PBEsol predicts that Ru substituting for Si in Ba₃O₅Si (I4/mcm) (substituted fraction x = 1/4) has a calculated E_gap (HOMO-LUMO) of 0.115 eV. vdW-DF3-opt1 gives B substituting for Ga (site 1 of 3) in Ga₃In₃PSb₅ (Cm) (16.7% B-doped) a calculated E_gap (HOMO-LUMO) of 0.165 eV.